DFT results

formula	space group	functional	result
ZnCd3SSe2Te	P1	PET-OMat-S (machine-learned potential)	G_VRH 17.58 GPa; E_VRH 46.76 GPa; frequency of the highest optical mode at Γ in the computed cell 258.1 1/cm; E_mix (ref. Zn4SSe2Te and Cd4SSe2Te, both I-4) 4.332 meV/atom; VRH Poisson's ratio 0.330; longitudinal sound velocity v_l (polycrystalline) 3.647 km/s
K2RbIrH6	Fm-3m	GGA-PBEsol	G_VRH 13.95 GPa; E_VRH 35.81 GPa; elastic stiffness c11 62.35 GPa; elastic stiffness c12 10.23 GPa; elastic stiffness c44 8.93 GPa; frequency of the highest optical mode at Γ in the computed cell 2131 1/cm
Zn2ZrO4	C2/m	MACE-MPA-0 (machine-learned potential)	G_VRH 40.88 GPa; E_VRH 111.0 GPa; VRH Poisson's ratio 0.358; longitudinal sound velocity v_l (polycrystalline) 6.080 km/s; shear sound speed (polycrystalline) 2.860 km/s; Debye temperature derived from elastic moduli 401.8 K
P2Te3	C2/m	PET-MAD-S 1.6+D3(BJ) (machine-learned potential)	G_VRH 18.90 GPa; E_VRH 45.08 GPa; frequency of the highest optical mode at Γ in the computed cell 301.9 1/cm; VRH Poisson's ratio 0.193